DFT results

At the PBEsol level, CrTi3MoN5 (I4mm, no. 107) (remark: not the ground state) shows a total magnetic moment per atom of 0.2 Bohr magnetons per atom.